DFT results

One N2 molecule in a-SiO$_2$ (normal density, bond-switching model) (closest guest–host pair N···O at 2.53 Å, in one cell's bottleneck, bounded by a ring of 7 Si plus 7 O and centred 2.32 Å from the nearest atom of the glass without the guest) was studied in r²SCAN+rVV10 (remark: the glass is a bond-switching model), where its hopping distance for the barrier crossing equals 6.9 Å, its Δr$_{max}$ of the glass atoms (initial to final state of the jump) equals 0.1 Å, its ΔE‡ for that one hop from the shallower to the deeper site (coarser settings) equals 1.10 eV and its hopping barrier for that one jump from its deeper minimum, using coarser settings equals 1.28 eV.